crystal; symmetry; functional; net magnetization [μB/atom]
YScS; P3m1; r²SCAN; 0.00
AlEu3Na3P4; P63mc; r²SCAN; 1.91
Fe2CrB4; Immm; r²SCAN; 0.00
Au2Pd9Cr; P4/mmm; r²SCAN; 0.00
AuGdSi; P63/mmc; r²SCAN; 2.42
C6H12Cl2CuN4O4; P21/c; r2SCAN+rVV10; 0.03
Ba2MgZn4Al3; P-4m2; r²SCAN; 0.05
SnFe2CaO6; R3; r2SCAN+U; 0.00
Ra4LuIr3O12; R-3m; r²SCAN; 0.00
Al3Cr2Ta4C3; C2/c; r²SCAN; 0.00
PaSc2Cs3Se6; C2/m; r2SCAN+rVV10; 0.00
Sc6Co5Cu; Immm; r²SCAN; 0.19
Co6MnHf5; Immm; r²SCAN; 0.76
SnPbTlBr6; P-31c; r2SCAN+rVV10; 0.00
ZrPu4O10; R-3m; r2SCAN+U; 0.00
NpIn2LiCl6; C2/m; r2SCAN+rVV10; 0.40